Simulation summary

orthorhombic Sn4CoRuCa2 (space group Amm2, no. 38), (001) biaxial strain, ε = +1.5% / DFT (r2SCAN) / average volume per atom: 22 Å³ per atom